{"formula": "formation of Ga(C2H4)(C2H5)2 and OH from Ga(C2H5)3 and a free O atom via gas-phase abstraction", "xc": "transition-state theory with Eckart tunneling on PW6B95-D3(BJ)//ωB97X-D3(BJ)", "remark": "in ωB97M-V at 300 °C it's limited by collisions, so only an upper bound; overstated, as the saddle lies below the reactants; the pair may be trapped as a complex", "log10 of the rate constant in cm³ molecule⁻¹ s⁻¹ (100 °C, high-pressure limit)": -9.2, "log10 of the rate constant in cm³ molecule⁻¹ s⁻¹ (200 °C, high-pressure limit)": -9.2, "log10 of the rate constant in cm³ molecule⁻¹ s⁻¹ (300 °C, high-pressure limit)": -9.1, "log10 of the rate constant in cm³ molecule⁻¹ s⁻¹ (400 °C, high-pressure limit)": -9.1}
{"formula": "gas-phase abstraction from TaF5 by GeH3 to form TaF4 and GeH3F", "xc": "transition-state theory with Eckart tunneling on ωB97M-V//ωB97X-D3(BJ)", "remark": "not checked against measurements; strong spin-orbit coupling is left out", "log10 of the rate constant in cm³ molecule⁻¹ s⁻¹ (100 °C, high-pressure limit)": -19.1, "log10 of the rate constant in cm³ molecule⁻¹ s⁻¹ (200 °C, high-pressure limit)": -17.8, "log10 of the rate constant in cm³ molecule⁻¹ s⁻¹ (300 °C, high-pressure limit)": -17.0, "log10 of the rate constant in cm³ molecule⁻¹ s⁻¹ (400 °C, high-pressure limit)": -16.4}
{"formula": "gas-phase ligand exchange between RuCl4 and GeH4 to form RuHCl3 and GeH3Cl", "xc": "transition-state theory with Eckart tunneling on PW6B95-D3(BJ)//ωB97X-D3(BJ)", "remark": "not checked against measurements; a ground state's spin is unsure; spin-contaminated", "log10 of the rate constant in cm³ molecule⁻¹ s⁻¹ (100 °C, high-pressure limit)": -21.5, "log10 of the rate constant in cm³ molecule⁻¹ s⁻¹ (200 °C, high-pressure limit)": -19.7, "log10 of the rate constant in cm³ molecule⁻¹ s⁻¹ (300 °C, high-pressure limit)": -18.4, "log10 of the rate constant in cm³ molecule⁻¹ s⁻¹ (400 °C, high-pressure limit)": -17.5}
{"formula": "the gas-phase protolysis SiClF(CH3)2 + HF → SiClF2CH3 + CH4", "xc": "transition-state theory with Eckart tunneling on PBE0-D3(BJ)//ωB97X-D3(BJ)", "remark": "the same calculation in ωB97M-V missed its lab check on rates", "log10 of the rate constant in cm³ molecule⁻¹ s⁻¹ (100 °C, high-pressure limit)": -32.5, "log10 of the rate constant in cm³ molecule⁻¹ s⁻¹ (200 °C, high-pressure limit)": -28.6, "log10 of the rate constant in cm³ molecule⁻¹ s⁻¹ (300 °C, high-pressure limit)": -25.9, "log10 of the rate constant in cm³ molecule⁻¹ s⁻¹ (400 °C, high-pressure limit)": -24.0}
{"formula": "gas-phase ligand exchange between Al(CH3)2Cl and BBr3 to form Al(CH3)BrCl and BBr2CH3", "xc": "transition-state theory with Eckart tunneling on PW6B95-D3(BJ)//ωB97X-D3(BJ)", "remark": "not checked against measurements", "log10 of the rate constant in cm³ molecule⁻¹ s⁻¹ (100 °C, high-pressure limit)": -17.0, "log10 of the rate constant in cm³ molecule⁻¹ s⁻¹ (200 °C, high-pressure limit)": -16.6, "log10 of the rate constant in cm³ molecule⁻¹ s⁻¹ (300 °C, high-pressure limit)": -16.4, "log10 of the rate constant in cm³ molecule⁻¹ s⁻¹ (400 °C, high-pressure limit)": -16.1}
{"formula": "gas-phase ligand exchange between SnH3(CH3) and BH3 to form SnH4 and BH2CH3", "xc": "transition-state theory with Eckart tunneling on PW6B95-D3(BJ)//ωB97X-D3(BJ)", "remark": "not checked against measurements", "log10 of the rate constant in cm³ molecule⁻¹ s⁻¹ (100 °C, high-pressure limit)": -17.8, "log10 of the rate constant in cm³ molecule⁻¹ s⁻¹ (200 °C, high-pressure limit)": -16.8, "log10 of the rate constant in cm³ molecule⁻¹ s⁻¹ (300 °C, high-pressure limit)": -16.1, "log10 of the rate constant in cm³ molecule⁻¹ s⁻¹ (400 °C, high-pressure limit)": -15.6}
{"formula": "the gas-phase oxidative addition Ir(MeCp) + H2S → IrH(MeCp)(SH)", "xc": "transition-state theory with Eckart tunneling on ωB97M-V//ωB97X-D3(BJ)", "remark": "this method missed its lab check on rates; in ωB97M-V at 300 °C it's limited by collisions, so only an upper bound; needs a change of spin, so may be far slower; overstated, as the saddle lies below the reactants; may be far slower at low pressure; strong spin-orbit coupling is left out", "log10 of the rate constant in cm³ molecule⁻¹ s⁻¹ (100 °C, triplet path, high-pressure limit)": -9.4, "log10 of the rate constant in cm³ molecule⁻¹ s⁻¹ (200 °C, triplet path, high-pressure limit)": -9.3, "log10 of the rate constant in cm³ molecule⁻¹ s⁻¹ (300 °C, triplet path, high-pressure limit)": -9.3, "log10 of the rate constant in cm³ molecule⁻¹ s⁻¹ (400 °C, triplet path, high-pressure limit)": -9.3}
{"formula": "gas-phase proton-transfer reaction Ti(OH)3I + H2O → Ti(OH)4 + HI", "xc": "transition-state theory with Eckart tunneling on r²SCAN-D4//ωB97X-D3(BJ)", "remark": "the same calculation in ωB97M-V missed its lab check on rates", "log10 of the rate constant in cm³ molecule⁻¹ s⁻¹ (100 °C, high-pressure limit)": -14.2, "log10 of the rate constant in cm³ molecule⁻¹ s⁻¹ (200 °C, high-pressure limit)": -14.1, "log10 of the rate constant in cm³ molecule⁻¹ s⁻¹ (300 °C, high-pressure limit)": -14.0, "log10 of the rate constant in cm³ molecule⁻¹ s⁻¹ (400 °C, high-pressure limit)": -13.9}
{"formula": "gas-phase proton-transfer reaction GeH2(NH2)2 + NH3 → GeH(NH2)3 + H2", "xc": "transition-state theory with Eckart tunneling on PW6B95-D3(BJ)//ωB97X-D3(BJ)", "remark": "the same calculation in ωB97M-V missed its lab check on rates", "log10 of the rate constant in cm³ molecule⁻¹ s⁻¹ (100 °C, high-pressure limit)": -36.5, "log10 of the rate constant in cm³ molecule⁻¹ s⁻¹ (200 °C, high-pressure limit)": -31.8, "log10 of the rate constant in cm³ molecule⁻¹ s⁻¹ (300 °C, high-pressure limit)": -28.7, "log10 of the rate constant in cm³ molecule⁻¹ s⁻¹ (400 °C, high-pressure limit)": -26.5}
{"formula": "gas-phase proton-transfer reaction Sn(CH3)4 + HCl → Sn(CH3)3Cl + CH4", "xc": "transition-state theory with Eckart tunneling on r²SCAN-D4//ωB97X-D3(BJ)", "remark": "the same calculation in ωB97M-V missed its lab check on rates", "log10 of the rate constant in cm³ molecule⁻¹ s⁻¹ (100 °C, high-pressure limit)": -21.7, "log10 of the rate constant in cm³ molecule⁻¹ s⁻¹ (200 °C, high-pressure limit)": -19.8, "log10 of the rate constant in cm³ molecule⁻¹ s⁻¹ (300 °C, high-pressure limit)": -18.5, "log10 of the rate constant in cm³ molecule⁻¹ s⁻¹ (400 °C, high-pressure limit)": -17.6}
{"formula": "gas-phase abstraction from SiH(CH3)3 by CH3 to form SiH(CH2)(CH3)2 and CH4", "xc": "transition-state theory with Eckart tunneling on PW6B95-D3(BJ)//ωB97X-D3(BJ)", "log10 of the rate constant in cm³ molecule⁻¹ s⁻¹ (100 °C, high-pressure limit)": -17.4, "log10 of the rate constant in cm³ molecule⁻¹ s⁻¹ (200 °C, high-pressure limit)": -16.6, "log10 of the rate constant in cm³ molecule⁻¹ s⁻¹ (300 °C, high-pressure limit)": -15.9, "log10 of the rate constant in cm³ molecule⁻¹ s⁻¹ (400 °C, high-pressure limit)": -15.4}
{"formula": "gas-phase ligand exchange Mo(N(CH3)2)4 + Si2H6 → MoH(N(CH3)2)3 + CH3N(CH3)SiH2SiH3", "xc": "transition-state theory with Eckart tunneling on r²SCAN-D4//ωB97X-D3(BJ)", "remark": "not checked against measurements; needs a change of spin, so may be far slower", "log10 of the rate constant in cm³ molecule⁻¹ s⁻¹ (100 °C, singlet path, high-pressure limit)": -18.7, "log10 of the rate constant in cm³ molecule⁻¹ s⁻¹ (200 °C, singlet path, high-pressure limit)": -18.0, "log10 of the rate constant in cm³ molecule⁻¹ s⁻¹ (300 °C, singlet path, high-pressure limit)": -17.5, "log10 of the rate constant in cm³ molecule⁻¹ s⁻¹ (400 °C, singlet path, high-pressure limit)": -17.1}
{"formula": "the gas-phase protolysis Ta(CH3O)3(NH2)2 + NH3 → Ta(CH3O)2(NH2)3 + CH3OH", "xc": "transition-state theory with Eckart tunneling on r²SCAN-D4//ωB97X-D3(BJ)", "remark": "the same calculation in ωB97M-V missed its lab check on rates", "log10 of the rate constant in cm³ molecule⁻¹ s⁻¹ (100 °C, high-pressure limit)": -18.8, "log10 of the rate constant in cm³ molecule⁻¹ s⁻¹ (200 °C, high-pressure limit)": -17.6, "log10 of the rate constant in cm³ molecule⁻¹ s⁻¹ (300 °C, high-pressure limit)": -16.8, "log10 of the rate constant in cm³ molecule⁻¹ s⁻¹ (400 °C, high-pressure limit)": -16.2}
{"formula": "gas-phase abstraction from SiH3N(CH3)2 by CF3 to form SiH2N(CH3)2 and CHF3", "xc": "transition-state theory with Eckart tunneling on CCSD(T)//ωB97X-D3(BJ)", "remark": "this method's rates of abstraction were about tenfold off measurements", "log10 of the rate constant in cm³ molecule⁻¹ s⁻¹ (100 °C, high-pressure limit)": -16.3, "log10 of the rate constant in cm³ molecule⁻¹ s⁻¹ (200 °C, high-pressure limit)": -15.8, "log10 of the rate constant in cm³ molecule⁻¹ s⁻¹ (300 °C, high-pressure limit)": -15.5, "log10 of the rate constant in cm³ molecule⁻¹ s⁻¹ (400 °C, high-pressure limit)": -15.2}
{"formula": "gas-phase transfer of the ethyl ligand from CpRu(CO)2Et to TiCl4, yielding CpRu(CO)2Cl and Ti(C2H5)Cl3", "xc": "transition-state theory with Eckart tunneling on PBE0-D3(BJ)//ωB97X-D3(BJ)", "remark": "not checked against measurements", "log10 of the rate constant in cm³ molecule⁻¹ s⁻¹ (100 °C, high-pressure limit)": -33.8, "log10 of the rate constant in cm³ molecule⁻¹ s⁻¹ (200 °C, high-pressure limit)": -29.9, "log10 of the rate constant in cm³ molecule⁻¹ s⁻¹ (300 °C, high-pressure limit)": -27.3, "log10 of the rate constant in cm³ molecule⁻¹ s⁻¹ (400 °C, high-pressure limit)": -25.5}
{"formula": "the gas-phase protolysis Ta(CH3)3Cl2 + HCl → Ta(CH3)2Cl3 + CH4", "xc": "transition-state theory with Eckart tunneling on PBE0-D3(BJ)//ωB97X-D3(BJ)", "remark": "the same calculation in ωB97M-V missed its lab check on rates", "log10 of the rate constant in cm³ molecule⁻¹ s⁻¹ (100 °C, high-pressure limit)": -16.9, "log10 of the rate constant in cm³ molecule⁻¹ s⁻¹ (200 °C, high-pressure limit)": -16.1, "log10 of the rate constant in cm³ molecule⁻¹ s⁻¹ (300 °C, high-pressure limit)": -15.6, "log10 of the rate constant in cm³ molecule⁻¹ s⁻¹ (400 °C, high-pressure limit)": -15.1}
{"formula": "gas-phase abstraction Co(EtCp)2 + OH → Co(cyclo[C(CHCH3)CHCHCHCH])(EtCp) + H2O", "xc": "transition-state theory with Eckart tunneling on PBE0-D3(BJ)//ωB97X-D3(BJ)", "remark": "not checked against measurements; overstated, as the saddle lies below the reactants", "log10 of the rate constant in cm³ molecule⁻¹ s⁻¹ (100 °C, high-pressure limit)": -9.3, "log10 of the rate constant in cm³ molecule⁻¹ s⁻¹ (200 °C, high-pressure limit)": -9.2, "log10 of the rate constant in cm³ molecule⁻¹ s⁻¹ (300 °C, high-pressure limit)": -9.3, "log10 of the rate constant in cm³ molecule⁻¹ s⁻¹ (400 °C, high-pressure limit)": -9.4}
{"formula": "gas-phase ligand exchange between MoF5 and SiH(CH3)3 to form MoHF4 and SiF(CH3)3", "xc": "transition-state theory with Eckart tunneling on r²SCAN-D4//ωB97X-D3(BJ) (ωB97X-V for some structures)", "remark": "not checked against measurements", "log10 of the rate constant in cm³ molecule⁻¹ s⁻¹ (100 °C, high-pressure limit)": -16.6, "log10 of the rate constant in cm³ molecule⁻¹ s⁻¹ (200 °C, high-pressure limit)": -16.3, "log10 of the rate constant in cm³ molecule⁻¹ s⁻¹ (300 °C, high-pressure limit)": -16.1, "log10 of the rate constant in cm³ molecule⁻¹ s⁻¹ (400 °C, high-pressure limit)": -15.9}
{"formula": "the gas-phase protolysis Si(CH3)4 + CH3CH2OH → Si(CH3)3(OCH2CH3) + CH4", "xc": "transition-state theory with Eckart tunneling on PBE0-D3(BJ)//ωB97X-D3(BJ)", "remark": "the same calculation in ωB97M-V missed its lab check on rates", "log10 of the rate constant in cm³ molecule⁻¹ s⁻¹ (100 °C, high-pressure limit)": -39.7, "log10 of the rate constant in cm³ molecule⁻¹ s⁻¹ (200 °C, high-pressure limit)": -34.4, "log10 of the rate constant in cm³ molecule⁻¹ s⁻¹ (300 °C, high-pressure limit)": -30.9, "log10 of the rate constant in cm³ molecule⁻¹ s⁻¹ (400 °C, high-pressure limit)": -28.4}
{"formula": "the gas-phase ligand exchange PtHCl(CO)2 + SiH4 → PtH2(CO)2 + SiH3Cl", "xc": "transition-state theory with Eckart tunneling on PW6B95-D3(BJ)//ωB97X-D3(BJ)", "remark": "not checked against measurements", "log10 of the rate constant in cm³ molecule⁻¹ s⁻¹ (100 °C, high-pressure limit)": -23.9, "log10 of the rate constant in cm³ molecule⁻¹ s⁻¹ (200 °C, high-pressure limit)": -21.7, "log10 of the rate constant in cm³ molecule⁻¹ s⁻¹ (300 °C, high-pressure limit)": -20.3, "log10 of the rate constant in cm³ molecule⁻¹ s⁻¹ (400 °C, high-pressure limit)": -19.2}
{"formula": "gas-phase proton-transfer reaction RhF5I + HI → RhF4I2 + HF", "xc": "transition-state theory with Eckart tunneling on PW6B95-D3(BJ)//ωB97X-D3(BJ)", "remark": "the same calculation in ωB97M-V missed its lab check on rates; in ωB97M-V at 300 °C it's limited by collisions, so only an upper bound; spin-contaminated; a ground state's spin is unsure; needs a change of spin, so may be far slower; a far lower saddle may exist; overstated, as the saddle lies below the reactants; a path in another spin may be far faster", "log10 of the rate constant in cm³ molecule⁻¹ s⁻¹ (100 °C, quartet path, high-pressure limit)": -9.6, "log10 of the rate constant in cm³ molecule⁻¹ s⁻¹ (200 °C, quartet path, high-pressure limit)": -9.6, "log10 of the rate constant in cm³ molecule⁻¹ s⁻¹ (300 °C, quartet path, high-pressure limit)": -9.5, "log10 of the rate constant in cm³ molecule⁻¹ s⁻¹ (400 °C, quartet path, high-pressure limit)": -9.5}
{"formula": "gas-phase proton-transfer reaction MoCl3F3 + HCl → MoCl4F2 + HF", "xc": "transition-state theory with Eckart tunneling on ωB97M-V//ωB97X-D3(BJ)", "remark": "this method missed its lab check on rates", "log10 of the rate constant in cm³ molecule⁻¹ s⁻¹ (100 °C, high-pressure limit)": -24.9, "log10 of the rate constant in cm³ molecule⁻¹ s⁻¹ (200 °C, high-pressure limit)": -22.6, "log10 of the rate constant in cm³ molecule⁻¹ s⁻¹ (300 °C, high-pressure limit)": -21.0, "log10 of the rate constant in cm³ molecule⁻¹ s⁻¹ (400 °C, high-pressure limit)": -19.8}
{"formula": "gas-phase protolysis Sc(Me-amd)Cp2 + CH3OH → Sc(CH3O)Cp2 + HMe-amd", "case": "HMe-amd: N,N'-dimethylacetamidine, Me-amd: N,N'-dimethylacetamidinate", "xc": "transition-state theory with Eckart tunneling on PW6B95-D3(BJ)//ωB97X-D3(BJ)", "remark": "the same calculation in ωB97M-V missed its lab check on rates; overstated, as the saddle lies below the reactants", "log10 of the rate constant in cm³ molecule⁻¹ s⁻¹ (100 °C, high-pressure limit)": -14.8, "log10 of the rate constant in cm³ molecule⁻¹ s⁻¹ (200 °C, high-pressure limit)": -15.0, "log10 of the rate constant in cm³ molecule⁻¹ s⁻¹ (300 °C, high-pressure limit)": -15.1, "log10 of the rate constant in cm³ molecule⁻¹ s⁻¹ (400 °C, high-pressure limit)": -15.1}
{"formula": "gas-phase abstraction from RhCl3 by GeH3 to form RhCl2 and GeH3Cl", "xc": "transition-state theory with Eckart tunneling on r²SCAN-D4//ωB97X-D3(BJ)", "remark": "not checked against measurements; in ωB97M-V at 300 °C it's limited by collisions, so only an upper bound; a ground state's spin is unsure; needs a change of spin, so may be far slower; overstated, as the saddle lies below the reactants", "log10 of the rate constant in cm³ molecule⁻¹ s⁻¹ (100 °C, doublet path, high-pressure limit)": -9.5, "log10 of the rate constant in cm³ molecule⁻¹ s⁻¹ (200 °C, doublet path, high-pressure limit)": -9.5, "log10 of the rate constant in cm³ molecule⁻¹ s⁻¹ (300 °C, doublet path, high-pressure limit)": -9.4, "log10 of the rate constant in cm³ molecule⁻¹ s⁻¹ (400 °C, doublet path, high-pressure limit)": -9.4}
{"formula": "gas-phase ligand exchange between ScBr3 and SiH2I2 to form ScBr2I and SiH2BrI", "xc": "transition-state theory with Eckart tunneling on PW6B95-D3(BJ)//ωB97X-D3(BJ)", "remark": "not checked against measurements", "log10 of the rate constant in cm³ molecule⁻¹ s⁻¹ (100 °C, high-pressure limit)": -16.3, "log10 of the rate constant in cm³ molecule⁻¹ s⁻¹ (200 °C, high-pressure limit)": -16.1, "log10 of the rate constant in cm³ molecule⁻¹ s⁻¹ (300 °C, high-pressure limit)": -15.9, "log10 of the rate constant in cm³ molecule⁻¹ s⁻¹ (400 °C, high-pressure limit)": -15.8}
{"formula": "gas-phase abstraction Ta((CH3)3CN)(N(CH3)2)3 + CH3 → Ta(CH3C(CH2)(CH3)N)(N(CH3)2)3 + CH4", "xc": "transition-state theory with Eckart tunneling on r²SCAN-D4//ωB97X-D3(BJ)", "remark": "not checked against measurements", "log10 of the rate constant in cm³ molecule⁻¹ s⁻¹ (100 °C, high-pressure limit)": -17.6, "log10 of the rate constant in cm³ molecule⁻¹ s⁻¹ (200 °C, high-pressure limit)": -16.8, "log10 of the rate constant in cm³ molecule⁻¹ s⁻¹ (300 °C, high-pressure limit)": -16.1, "log10 of the rate constant in cm³ molecule⁻¹ s⁻¹ (400 °C, high-pressure limit)": -15.6}
{"formula": "gas-phase abstraction step Ni(TMEDA)Cl2 + NH2 → Ni(CH3N(CH3)CH2CHN(CH3)CH3)Cl2 + NH3", "case": "tmeda: tetramethylethylenediamine", "xc": "transition-state theory with Eckart tunneling on PW6B95-D3(BJ)//ωB97X-D3(BJ)", "remark": "not checked against measurements; spin-contaminated", "log10 of the rate constant in cm³ molecule⁻¹ s⁻¹ (100 °C, high-pressure limit)": -24.6, "log10 of the rate constant in cm³ molecule⁻¹ s⁻¹ (200 °C, high-pressure limit)": -22.4, "log10 of the rate constant in cm³ molecule⁻¹ s⁻¹ (300 °C, high-pressure limit)": -20.9, "log10 of the rate constant in cm³ molecule⁻¹ s⁻¹ (400 °C, high-pressure limit)": -19.9}
{"formula": "vapor-phase conversion of Pt(CH2CHCH2)2 into PtH(CH2CHCH2)2(SiH3) via SiH4 oxidative addition", "xc": "transition-state theory with Eckart tunneling on PBE0-D3(BJ)//ωB97X-D3(BJ)", "remark": "the same calculation in ωB97M-V missed its lab check on rates; may be far slower at low pressure", "log10 of the rate constant in cm³ molecule⁻¹ s⁻¹ (100 °C, high-pressure limit)": -17.3, "log10 of the rate constant in cm³ molecule⁻¹ s⁻¹ (200 °C, high-pressure limit)": -16.4, "log10 of the rate constant in cm³ molecule⁻¹ s⁻¹ (300 °C, high-pressure limit)": -15.7, "log10 of the rate constant in cm³ molecule⁻¹ s⁻¹ (400 °C, high-pressure limit)": -15.2}
{"formula": "gas-phase proton-transfer reaction GeCl4 + HBr → GeBrCl3 + HCl", "xc": "transition-state theory with Eckart tunneling on CCSD(T)//ωB97X-D3(BJ)", "remark": "the same calculation in ωB97M-V missed its lab check on rates; its basis overbinds saddles with such heavy atoms, so the barrier is probably too low", "log10 of the rate constant in cm³ molecule⁻¹ s⁻¹ (100 °C, high-pressure limit)": -33.4, "log10 of the rate constant in cm³ molecule⁻¹ s⁻¹ (200 °C, high-pressure limit)": -29.1, "log10 of the rate constant in cm³ molecule⁻¹ s⁻¹ (300 °C, high-pressure limit)": -26.2, "log10 of the rate constant in cm³ molecule⁻¹ s⁻¹ (400 °C, high-pressure limit)": -24.1}
{"formula": "gas-phase ligand exchange between NbH3F2 and SiH4 to form NbH4F and SiH3F", "xc": "transition-state theory with Eckart tunneling on r²SCAN-D4//ωB97X-D3(BJ)", "remark": "not checked against measurements", "log10 of the rate constant in cm³ molecule⁻¹ s⁻¹ (100 °C, high-pressure limit)": -26.1, "log10 of the rate constant in cm³ molecule⁻¹ s⁻¹ (200 °C, high-pressure limit)": -23.4, "log10 of the rate constant in cm³ molecule⁻¹ s⁻¹ (300 °C, high-pressure limit)": -21.7, "log10 of the rate constant in cm³ molecule⁻¹ s⁻¹ (400 °C, high-pressure limit)": -20.4}
{"formula": "gas-phase oxidative addition Ir(hfac)(CO)2 + N2H4 → Ir(hfac)(NH2)2(CO)2", "case": "hfac: hexafluoroacetylacetonate", "xc": "transition-state theory with Eckart tunneling on PBE0-D3(BJ)//ωB97X-D3(BJ)", "remark": "the same calculation in ωB97M-V missed its lab check on rates; spin-contaminated; may be far slower at low pressure", "log10 of the rate constant in cm³ molecule⁻¹ s⁻¹ (100 °C, high-pressure limit)": -39.0, "log10 of the rate constant in cm³ molecule⁻¹ s⁻¹ (200 °C, high-pressure limit)": -33.8, "log10 of the rate constant in cm³ molecule⁻¹ s⁻¹ (300 °C, high-pressure limit)": -30.4, "log10 of the rate constant in cm³ molecule⁻¹ s⁻¹ (400 °C, high-pressure limit)": -28.0}
{"formula": "the gas-phase protolysis Zn(C2H5)(NH2) + NH3 → Zn(NH2)2 + C2H6", "xc": "transition-state theory with Eckart tunneling on r²SCAN-D4//ωB97X-D3(BJ)", "remark": "the same calculation in ωB97M-V missed its lab check on rates", "log10 of the rate constant in cm³ molecule⁻¹ s⁻¹ (100 °C, high-pressure limit)": -25.8, "log10 of the rate constant in cm³ molecule⁻¹ s⁻¹ (200 °C, high-pressure limit)": -23.4, "log10 of the rate constant in cm³ molecule⁻¹ s⁻¹ (300 °C, high-pressure limit)": -21.7, "log10 of the rate constant in cm³ molecule⁻¹ s⁻¹ (400 °C, high-pressure limit)": -20.4}